DFT results

## CrCo2 (Cm)
MACE-MPA-0 (machine-learned potential) results
remark: without LO-TO splitting
highest zone-center phonon: 238 cm⁻¹

## Ga₄B₃P₇ (Imm2)
HSE06 results
computed smallest direct gap: 1.572 eV